Simulation summary

formula	symmetry	case	functional	remark	shortest K–O separation, defect charge 0 [Å]
wurtzite BeO	P6₃mc, No. 186	Kᵢ center	DD-RSH-CAM	the guest may have taken a host atom's site	2.12